[ωB97X-D3(BJ)] association complex formed by HfH3Cl and AlH3 in the gas phase before they exchange ligands to yield HfH4 and AlH2Cl, in the singlet electronic state: H-Al Mayer bond order (additional bond between the two reactants) = 0.61, total Hirshfeld charge on the first reactant's atoms = -0.11 e